Computed values

cubic perovskite BaZrO3, niobium-on-zirconium substitution, on 1 of 8 sublattice sites / HSE06 (remark: doubtful) / total magnetization of the cell 0.500 μB / largest local magnetic moment (spin contribution) 0.245 μB
Sr6AlSb2 (P-62m) / PET-OMat-S (machine-learned potential) / B_0 27 GPa
UCaO4 (R-3m), neutral U vacancy, 24-atom cell / M06-SX / computed occupied-unoccupied gap 0.000 eV / total magnetization of the cell 6 μB / largest local magnetic moment (spin contribution) 0.810 μB
LaAlB2O6 (R-3), yttrium-on-lanthanum substitution, on 1 of 4 sublattice sites / r²SCAN+D3(BJ) / computed maximum gap around the Fermi energy 5.457 eV / computed occupied-unoccupied gap 5.457 eV
Ta3NbCo8 (P-4m2), neutral niobium-on-tantalum antisite defect (next to 12 Co and 4 Ta), 24-atom supercell, elemental reference states / PBEsol / ΔE_f 0.2 eV
Ba2CuO4 (I4/mmm), neutral H interstitial, 35-atom cell / r2SCAN / maximum change in position of a host atom 0.193 Å
PbZnTe2 (P3m1), two-dimensional crystal, 1L / HISS+SOC / average electron effective mass 0.16 m_0
chalcopyrite-type ZnGeP2, selenium-on-germanium substitution, 25% Se-doped / DD-r²SCANH / computed maximum gap around the Fermi energy 0.314 eV / computed occupied-unoccupied gap 0.314 eV; vs expt.: undoped ZnGeP2 (chalcopyrite, I-42d): band gap 2.2 eV (0 K, direct)
Nb3Ag2 (Fmmm) / r²SCAN+SOC / mean atomic volume 18 Å³/atom
Cr2Hf2C3 (C2/m) / HSE06 / N(E) within ~0.2 eV of E_F 0.430 states/eV per atom
Si2CGe (Pmc21), Pb substituting for Si (site 1 of 4), 1 in 16 / r2SCAN (remark: doubtful: the cell, or its vacuum, may be too small for this result) / N(E) within ~0.4 eV of E_F 0.102 states/eV per atom
Sc4SiTe3 (I4/mmm), (100) surface, thickness t = 8.5 Å / GAM (remark: doubtful: it includes the strain energy of another functional's geometry) / surface formation energy 0.2 J m-2
Mg5Rh6Bi (Cmmm) / PET-OMAD-S (machine-learned potential) / formation enthalpy -0.4 eV/atom
Fe3CoNi2Ge3 (Amm2) / r²SCAN+rVV10 / formation enthalpy -0.1 eV/atom
ScZr2Zn3 (P4/mmm), neutral Zn vacancy (next to 4 Sc and 4 Zr), 24-atom cell, from the pure elements / PET-OMat-S (machine-learned potential) / ΔE_f 1.7 eV
DyS, (110) slab, around 8 angstroms thick, outermost dysprosium swapped out for yttrium / r2SCAN (remark: doubtful: the cell isn't fully relaxed) / N(E) within ~0.2 eV of E_F 0.861 states/eV per atom / spin polarization near the Fermi level -69.85 % / largest local magnetic moment (spin contribution) 4.586 μB
YNiCu (Pmma) / HSE06 / computed band gap 0.0 eV
Hf3Te2 (I4/mmm) / optB86b-vdW / N(E) within ~0.4 eV of E_F 0.612 states/eV per atom
TaW2B4 (Immm) / PBEsol / θ_D from elastic constants 600.8 K
LiCu2Si (Fm-3m) / rMS-RPBEl (remark: doubtful: it includes the strain energy of another functional's geometry) / formation enthalpy -0.2 eV/atom
Au5Ag (P-6m2), Ga substituting for Au (site 3 of 3), 5% Ga / r2SCAN (remark: doubtful: the k-mesh, or the interpolation on it, may be too coarse) / N(E) within ~0.4 eV of E_F 0.318 states/eV per atom
CoAs2O6 (P-31m), (11-20) surface, 4.8 Å film / PET-OMat-S (machine-learned potential) (remark: not the ground state) / surface formation energy 1.0 J m-2
Zr3Te2 (I4/mmm), neutral tellurium monovacancy, 25-atom cell, Zr-rich growth conditions / TPSS (remark: doubtful: it includes the strain energy of another functional's geometry) / ΔE_f 1.4 eV
Ni3Sn (I4/mmm), (100) surface, thickness t = 3.8 Å / r²SCAN+rVV10 / WF 4.7 eV